Calculated properties

RPBE//r2SCAN+rVV10 run on α-cristobalite SiO2(101) with a single-silanol density of 4.9 nm⁻², reaction Y-O-H* + ZnEt2 → Y-O-ZnEt* + C2H6 (next cycle's ligand exchange; following O-H* + YCp3 → O-Y(C5H5)2* + CpH and then O-Y(C5H5)2* + H2O → O-Y(C5H5)(OH)* + CpH and then O-Y(C5H5)(OH)* + H2O → O-Y(OH)2* + CpH; the grafted Y is bonded to three O and one OH of the surface), 1.63 nm² supercell (remark: r2SCAN+rVV10 missed its lab check on barriers; a surface group had already gained or lost an atom, unlike in the equation; the reference surface relaxed to a lower form; the starting fragment isn't quite the equation's) finished: activation barrier (from the adsorbed state) = 1.02 eV, transition-state energy (relative to the separated reactants) = 1.29 eV, reverse barrier (from the adsorbed products) = 1.76 eV, overall barrier (largest rise from any state to a later one, desorption included) = 1.29 eV
HSE06-D3(BJ)//r2SCAN+rVV10 with a CCSD(T) cluster correction run on Si(111):OH (one OH bound to each first-layer Si), etch step (*Si)3Si(OH) + HF(g) + HF(g) → (*Si)3SiF + HF(g) + H2O(g) (HF replacing OH, with a second HF as the proton's relay), 1.15 nm² surface cell (remark: r2SCAN+rVV10 missed its lab check on barriers; a higher saddle may lie on the way) finished: activation barrier (from the adsorbed state) = 1.25 eV, transition-state energy (relative to the separated reactants) = -0.18 eV, reverse barrier (from the adsorbed products) = 1.29 eV, overall barrier (largest rise from any state to a later one, desorption included) = 1.25 eV